First-principles data

With DD-PBE0 on HSE06 geometries, we obtain for Cl on C's site next to interstitial O in 4H-SiC (P63mc) (4H polytype, charge 0, spin 1/2, on the quasi-cubic site of C, about Cs symmetry, nucleus: Si with 4 C at 1.87 to 1.89 Å, 4.83 Å from the atom with the most spin, mean of 2 alike) (remark: the isotropic part lacks core polarization) an isotropic ²⁹Si hyperfine coupling a of -27.4 MHz and an axial ²⁹Si hyperfine coupling b (A∥ = a + 2b) of -1.42 MHz.

Calculations on gaseous SnMe2(acac) (name: (acetylacetonato)dimethyltin) with ωB97M-V//ωB97X-D3(BJ) (remark: not checked against measurements) yield an adiabatic electron affinity (the anion is rearranged) of 2.21 eV.

With r2SCAN+rVV10//rev-vdW-DF2, we obtain for RuO adsorbed on the Ru(0001) surface precovered with 13.8 × 10^14 Zn atoms/cm² (1.02 nm² cell) (remark: the same calculation in rev-vdW-DF2 missed its lab check on clean surfaces) a formation energy (against Ru(s), H2O(g) and H2(g)) of -0.30 eV and a change in adsorption energy from the clean surface (positive if weaker) of -1.60 eV.

With scalar-relativistic CCSD(T), we obtain for an isolated pair of neutral Si and Mn atoms (lowest electronic state found, spin-unrestricted) (remark: less sure, as one determinant describes the pair poorly; unlike r2SCAN's) a net number of unpaired spins (1.2 Å apart) of 3.

Calculations on the gas-phase reaction BMe2(iBu) → BHMe2 + Me2C=CH2 with transition-state theory on r2SCAN-D4//ωB97M-V (remark: not checked against measurements; the saddle lies below the separated products) yield a log10 of the high-pressure rate constant in s⁻¹ (200 °C) of -0.3, a log10 of the high-pressure rate constant in s⁻¹ (300 °C) of 2.0 and a log10 of the high-pressure rate constant in s⁻¹ (400 °C) of 3.5.

Calculations on Cl on O's site next to interstitial H in α-Al2O3 (R-3c) (charge +1, spin 1/2, about C1 symmetry, nucleus: O with 4 Al at 1.86 to 1.98 Å and 1 H at 2.03 Å, 2.03 Å from the atom with the most spin) with r2SCAN on HSE06 geometries (remark: this charge is never the stable one; in a test radical the isotropic part was over 25% off the all-electron value) yield an isotropic ¹⁷O hyperfine coupling a of -36.8 MHz and an axial ¹⁷O hyperfine coupling b (A∥ = a + 2b) of -9.57 MHz.

With scalar-relativistic PBE0, we obtain for an isolated pair of neutral N and Sc atoms (lowest electronic state found, relative to the separate atoms) (remark: not checked against measurements; the basis may hold a barely bound electron too tightly) an interaction energy (0.5 Å apart) of 386.0 eV.

With HSE06 + Boltzmann transport with a constant relaxation time, we obtain for NiAs-type NbS (P6_3/mmc) (r2SCAN structure) (remark: the same calculation in r2SCAN missed its lab check on Hall coefficients for a constant mean free path; the lattice has imaginary phonons at 295 K in one or more functionals) an ordinary weak-field Hall coefficient at 295 K (negative if electron-like) (field along a) of -2.65 ×10⁻¹⁰ m³/C, an ordinary weak-field Hall coefficient at 295 K (negative if electron-like) (field along c) of -0.849 ×10⁻¹⁰ m³/C and an ordinary weak-field Hall coefficient at 295 K (negative if electron-like) (averaged over directions) of -2.05 ×10⁻¹⁰ m³/C.

Calculations on the gas-phase reaction TaCl4(NHiPr) → TaCl4(NH2) + propene with r2SCAN-D4//PBE0-D3(BJ) (remark: not checked against measurements) yield a reaction enthalpy at 298 K of 76.2 kJ/mol.

Calculations on Ge-substituted InGaZnO4 (R3m, 11.1% of the In sublattice, 1.4×10²¹ cm⁻³) (crystal with Ga and Zn in separate layers, periodic array of neutral dopants, at the undoped r2SCAN lattice, no spin-orbit coupling) with LAK on r2SCAN geometries (remark: not checked against measurements) yield a Fermi level above the conduction band edge (undoped host with as many electrons in rigid bands) of 1.309 eV and a density of states at the Fermi level (undoped host with as many electrons in rigid bands) of 2.1e+21 per eV per cm³.

Calculations on the initial uptake of bis(2,4-dimethylpentadienyl)ruthenium with no inhibitor on clean tungsten (110) versus OH-terminated amorphous SiO2 (4.1 OH/nm²) (precursor at 10 Pa) with transition-state theory on r2SCAN+rVV10 (no better than guessing on published processes) (remark: this method missed its lab check on sticking probabilities; first steps on ideal surfaces, not a film's selectivity; one patch of a glass that a learned potential made; the slab has a lower form; this approach missed its lab check on selectivity; uptake on SiO2 is rough; uptake on W(110) may be too high) yield a log10 of the uptake rate on W(110) over that on SiO2 (150 °C) of 9.6, a log10 of the uptake rate on W(110) over that on SiO2 (250 °C) of 7.8 and a log10 of the uptake rate on W(110) over that on SiO2 (350 °C) of 7.3.

With r²SCAN, we obtain for an In atom (with a share of the trapped electrons; neighbours O at 2.21, 2.24, 2.27, 2.37, 2.39 and 2.41 Å; nearest metal In at 2.86 Å; 3.55 Å from the defect) at an O vacancy holding one H (charge -1; as H on metal; the missing O was bonded to 2 In and 1 Zn; nearest metals In at 2.0 Å, Zn at 2.3 Å, In at 2.5 Å, Ga at 2.8 Å and Ga at 3.4 Å) in amorphous In-Ga-Zn oxide (In:Ga:Zn = 3:2:1) (remark: a learned potential made the glass; it may ionize in a larger cell; metals trap two of the electrons, and in HSE06 such forms are almost never as stable as charge +1) a gain of s electrons in the atom's sphere (relative to the same atom without the defect) of 0.05.

Calculations on the reaction Ru(tmm)(CO)3 → Ru(tmm)(CO)2* + CO (Ru(tmm)(CO)3 = tricarbonyl(trimethylenemethane)ruthenium) at a full inhibitor layer of 2,2,6,6-tetramethyl-3,5-heptanedione (enol) (bound by Hthd + OH* → C11H19O2* + H2O; 1.4 per nm²), less one molecule per cell, on amorphous SiO2 surface bearing 4.1 OH groups per nm² (1.45 nm² cell, gas at 10 Pa) with transition-state theory on ωB97M-V//r2SCAN+rVV10 (remark: not checked against measurements; from a constrained structure, not a true saddle; one patch of a glass that a learned potential made; the constraint may raise the top; the slab has a lower form; with estimated vibrations) yield a log10 of the net rate per site in s⁻¹, ignoring competing reactions (150 °C) of -18.4, a log10 of the net rate per site in s⁻¹, ignoring competing reactions (250 °C) of -15.2 and a log10 of the net rate per site in s⁻¹, ignoring competing reactions (350 °C) of -13.0.

With HSE06 ΔSCF on r2SCAN+rVV10 geometries, we obtain for an N atom (bonded to 2 C and Si) of intact adsorbed SiH(NMe2)3 on bare (100)-oriented silicon surface with asymmetric dimers in a primitive (2×2) pattern (coverage 0.85 per nm²) (remark: not checked against measurements; at best metastable, as a reacted form is lower) a core-level N 1s binding-energy shift (relative to N bonded to 2 C and Si in gaseous SiH(NMe2)3) of 1.65 eV.

Calculations on AlN (wurtzite), Sr content 4.17% and Sn content 4.17% of cation sites (stress-free, one quasi-random Al44Sr2Sn2N48 cell) with GGA-PBEsol (remark: the same calculation in HSE06 missed its lab check) yield a calculated band gap (counting any defect levels) of 2.7 eV.

With r2SCAN+rVV10, we obtain for a single iridium adatom on the (110) surface of molybdenum with half a monolayer of oxygen ordered (2×1) in threefold hollow sites (remark: this method missed its lab check on metal adatoms; one such structure, met by chance) an adsorption energy from the free atom, once it has entered or rearranged the surface of -6.236 eV.

With rev-vdW-DF2, we obtain for subsurface interstitial B under the Cu(111) surface (2.0 B atoms/nm², most stable site up to 2.15 Å deep) a largest displacement of a host atom of 0.81 Å and a strain energy of the host lattice of 0.92 eV.

With r2SCAN with half a core hole, we obtain for an O atom (neighbours Ga at 1.84 Å (which has 4 O), In at 2.11 Å (5 O), In at 2.12 Å (4 O); 2.98 Å from the defect) at an O vacancy (charge +2; the missing O was bonded to 2 In and 2 Zn; nearest metals Zn at 2.3 Å, In at 2.5 Å, Zn at 3.1 Å, Ga at 3.3 Å and In at 3.3 Å) in InGaZnO4 (amorphous, low density, 5.24 g/cm³) (remark: such values missed their lab check; a learned potential made the glass) a shift of the onset of the O K-edge absorption (relative to the same atom without the defect) of -0.28 eV and a shift of the centroid of the O K-edge absorption (relative to the same atom without the defect) of -0.09 eV.

Calculations on the reaction Si2H6(g) → Si2H5* + H* (dissociative adsorption; Si2H5 goes to the Ge atom and H to the Si atom) at the two atoms of one dimer (bare Ge and bare Si) on clean Ge(001) 2×1 (2.56 nm² cell) with transition-state theory on RPBE//r2SCAN+rVV10 (remark: r2SCAN+rVV10 missed its lab check on barriers) yield a log10 of the rate of crossing the barrier in s⁻¹ (from the gas at 1 Torr, per free site, 300 °C) of -3.2, a log10 of the rate of crossing the barrier in s⁻¹ (from the gas at 1 Torr, per free site, 400 °C) of -2.5 and a log10 of the rate of crossing the barrier in s⁻¹ (from the gas at 1 Torr, per free site, 500 °C) of -2.0.

Calculations on Mo in place of one Co atom 4.3 Å below the Co/Si-terminated CoSi(100) surface with rev-vdW-DF2 yield a height of Mo above the clean surface's top atoms of -4.26 Å, a displacement of Mo from the lattice site of 0.10 Å, a distance from Mo to the nearest Si of 2.37 Å, a distance from Mo to the nearest Co of 2.73 Å, a Bader charge of Mo of -0.02 e and a largest displacement of a host atom of 0.16 Å.

With CCSD(T)//ωB97X-D3(BJ), we obtain for gaseous NsBu2 (name: di-sec-butylaminyl radical) (remark: not checked against measurements) an adiabatic ionization energy (the cation is rearranged) of 4.59 eV, a vertical electron affinity of 0.61 eV and an anion vertical detachment energy of 1.01 eV.

Calculations on the mean line of the regular Al atoms inside the amorphous Al2O3 in a stack of a-Al2O3 on a-InGaZnO4 with PBEsol on HSE06 geometries (remark: one small model of the interface; the frozen core made Al's shifts 12% off in test molecules) yield a standard deviation over atoms of the initial-state Al 2p shift of 0.38 eV.

Calculations on a free pair of neutral cadmium and tantalum atoms (lowest electronic state found, head-on collision, by centre-of-mass energy) with scalar-relativistic LDA (remark: not checked against measurements) yield a distance of closest approach (at 300 eV) of 0.965 Å, a distance of closest approach (at 1000 eV) of 0.729 Å and a distance of closest approach (at 3000 eV) of 0.537 Å.

Calculations on the reaction AlF* + H* → Al* + HF* on Al-terminated Al3Ti(110) with r2SCAN+rVV10//rev-vdW-DF2 (remark: this method puts whole depositions too far uphill) yield a reaction energy (each species adsorbed separately) of 1.86 eV.

With RPBE ΔSCF on r2SCAN+rVV10 geometries, we obtain for a Cl atom (bonded to Si of the surface) of reacted PCl3 (split into Cl2P (on Ni and Si) and Cl (on Si)) on clean (010) face of orthorhombic NiSi (Pnma, shortest axis b) (coverage 0.89 per nm²) (remark: its lab check passed, but had no case like this; the thin slab distorts; the surface is metastable, as it has a lower form; other products may be lower) a core-level Cl 2p3/2 binding energy (from the Fermi level, calibrated to one measured line) of 198.65 eV.

Calculations on vapor-phase Mo(C2H4)(CO)2 splitting into neutral Mo(C2H4)(CO) and CO fragments with r2SCAN-D4//ωB97X-D3(BJ) (remark: not checked against measurements; a ground state's spin is unsure) yield a bond dissociation energy at 0 K of 2.29 eV.

With r2SCAN+rVV10 on rescaled rev-vdW-DF2 geometries, we obtain for subsurface F_i in Al(111) (2.0 F atoms/nm², most stable site 2.15 to 4.3 Å deep) (remark: the same calculation in rev-vdW-DF2 missed its lab check on pure metals; reference state: has an imaginary mode, so a lower structure may lie near) an energy relative to F on the surface of 1.78 eV.

Calculations on YMgIn (P-62m) (r2SCAN structure) with r2SCAN + Boltzmann transport with a constant mean free path (remark: this method missed its lab check; the mean Hall coefficient's sign depends on the scattering that is assumed; the bands' parts of the mean Hall coefficient nearly cancel, so unequal scattering could change even its sign; so anisotropic that a polycrystal's value can lie far from the mean) yield an ordinary weak-field Hall coefficient at 295 K (negative if electron-like) (field along a) of -42.9 ×10⁻¹⁰ m³/C, an ordinary weak-field Hall coefficient at 295 K (negative if electron-like) (field along c) of 39.0 ×10⁻¹⁰ m³/C and an ordinary weak-field Hall coefficient at 295 K (negative if electron-like) (averaged over directions) of -15.6 ×10⁻¹⁰ m³/C.

With HSE, we obtain for the Ru_Ti defect in cubic SrTiO3 (Pm-3m) a distance from the Ru atom to its nearest neighbour, O (charge -2) of 2.03 Å and a displacement of the Ru atom from the lattice site (charge -2) of 0.00 Å.

With r2SCAN+rVV10, we obtain for P42/nmc tetragonal HfO2, Be on 6.25% of cation sites, compensating O vacancies on 3.12% of O sites (stress-free, one quasi-random Hf30Be2O62 cell) (remark: this method missed its lab check; the tetragonal cell is distorted, and is tetragonal only on average) an energy relative to the polar Pca21 phase of -17.2 meV per formula unit.

Calculations on the Ru vacancy at the top of the slip by [001] on (110) in RuAl (Pm-3m) with r²SCAN (remark: not checked against measurements; the reference site may not be converged; this method probably overstates the magnetism; the straight path's top, though a path that relaxes sideways is lower) yield a segregation energy (on the site nearest the fault plane, negative if bound) of -0.552 eV.

Calculations on the gas-phase reaction Ga(iPr)3 + HF → Ga(iPr)2F + C3H8 with PBE0-D3(BJ) yield a magnitude of the transition state's imaginary frequency of 694 cm-1, a F-H distance in the transition state (breaking bond) of 1.094 Å, a Ga-C distance in the transition state (breaking bond) of 2.155 Å, a C-H distance in the transition state (forming bond) of 1.508 Å and a Ga-F distance in the transition state (forming bond) of 2.160 Å.